First-principles data

Calculations on Ca3MgAg2Tl6Al3 (F222) with DFT (LDA) (remark: doubtful: it includes the strain energy of another functional's geometry) yield an alloy formation enthalpy from the I$\bar{4}$m2 parent compounds CaMgTl$_{2}$Al and CaAgTl$_{2}$Al of -0.926 meV per atom.